Simulation summary

formula; symmetry; case; method; S (undoped, T = 600 K, τ⁻¹ ∝ DOS) [μV/K]
palladium bromide PdBr2; C2/c, no. 15; temperature: 600; scattering in proportion to the density of states in r²SCAN with spin-orbit coupling; -515
Cu2ZnGeTe4; Pmm2; temperature: 600; scattering in proportion to the density of states in r²SCAN with spin-orbit coupling; -10
beta-PtO2; -; temperature: 600; scattering in proportion to the density of states in r²SCAN with spin-orbit coupling; -128
rubidium lead antimonide RbPbSb; Imm2, no. 44; temperature: 600; scattering in proportion to the density of states in r²SCAN with spin-orbit coupling; 232
α-GaGeTe; -; temperature: 600; scattering in proportion to the density of states in r²SCAN with spin-orbit coupling; -265